Calculated properties

Calculations on MgPt₂Ta (space group Fm-3m) with vdW-DF3-opt2 yield an enthalpy of formation of -0.6 eV atom⁻¹. Calculations on HfPd₅ (space group Cmmm) with r²SCAN+rVV10 yield an enthalpy of formation of -0.7 eV atom⁻¹.